DFT results

- β-silicon nitride, hafnium–magnesium defect pair (Hf_Si–Mg_Si), charge -1, spin 1/2, about Cs symmetry, nucleus: Si with 4 N at 1.69 to 1.72 Å, 1.69 Å from the atom with the most spin: hybrid DFT (HSE06) (remark: the isotropic part lacks core polarization) ²⁹Si a_iso 28.3 MHz, anisotropic ²⁹Si hyperfine constant b (A∥ = a + 2b) 0.54 MHz